Simulation summary

KNaTlPO₄ (I4̄)
functional: SevenNet-l3i5 (machine-learned potential)
remark: doubtful: the cell and its end members may not have kept one structure
ΔE_mix vs. I4̄2m Na₂TlPO₄ and I4̄2m K₂TlPO₄: -6.938 meV per atom